Computed values

| crystal | case | method | remark | segregation energy at the most favorable site relative to the corresponding bulk NiAl site, negative if segregating [eV] |
|---|---|---|---|---|
| W substituting for Al at the Σ3 (111)[1-10] symmetric tilt grain boundary in CsCl-type NiAl | 1.76 solute atoms per nm² | r2SCAN | not checked against measurements | -0.71 |